Calculated properties

elementary reaction MoOCl₄(ads) + SiCl₃(ads) → MoOCl₃(ads) + SiCl₄(ads) on Mo/Si-terminated tetr-MoSi₂(110) by RPBE//rev-vdW-DF2 → activation barrier from the separately adsorbed reactants 0.55 eV
freestanding (100)-oriented Hf₀.₅Zr₀.₅O₂ thin film 6 cation layers thick, cut from the ferroelectric orthorhombic Pca2_1 phase, P ∥ c, alternating Hf/Zr planes, 2 H₂O(ads)/26 Å² on each face by r2SCAN+rVV10 (remark: not checked against measurements) → mean bond length of H2O bound to 1 cation (at the polarization's negative face) 2.34 Å, mean Bader charge of H2O bound to 1 cation (at the polarization's negative face) 0.01 e
ScF3(100) at its sixfold site, reaction Sc(OCH3)2* + F* + Si(CH3)3(OCH3)(g) → Sc(OCH3)3* + SiF(CH3)3(g) at a top Sc atom (originally bonded to 6 F), 1.62 nm² cell by HSE06-D3(BJ)//r2SCAN+rVV10 (remark: not checked against measurements) → reaction energy of the ligand's uptake 0.01 eV
gas-phase dissociation MgCp(NEt2) → MgCp + NEt2 by PBE0-D3(BJ)//ωB97X-D3(BJ) (remark: not checked against measurements) → bond dissociation energy at 0 K 2.83 eV